crystal & symmetry & case & functional & remark & E$_{seg}$ per Y atom (bulk → relaxed cleavage surface, negative values weaken cohesion) [eV] & relaxed (W$_{sep}$ − W$_{sep}$,pure)/W$_{sep}$,pure [%] \\
\hline
Co & No. 194 & (0001) cleavage through a layer of substitutional Y on Co sites, 4.78 Y per nm² or 1 per 4 primitive cells of the plane, neutral cell, cut between atomic planes 1.98 Å apart & r2SCAN+rVV10 on rescaled PBEsol geometries & the same calculation in PBEsol missed its lab check & -3.32 & -49.6 \\